DFT results

trigonal InAl$_2$N$_3$ [P$\bar{3}$m1, #164] (+1.6% uniaxial strain along [11-20]) was studied in PBEsol, where its V/N equals 9.8 Å^3/atom.
AuPO4 [C2/c] was studied in r2SCAN, where its lattice constant a equals 7.757 Å, its length of lattice vector b equals 5.673 Å, its c-axis length equals 7.752 Å, its theoretical density equals 5.734 g/cm3, its mean nearest-neighbour (NN) spacing equals 1.616 Å and its lattice angle β of the conventional cell equals 97.47 °.
Within HISS, ZrPtCu2 [Cmcm] is found to have a calculated bandgap energy of 0.00 eV.
Ca6S5Se [C2/m] (-3% uniaxial strain along [100]) was studied in r2SCAN, where its V/N equals 23.2 Å^3/atom.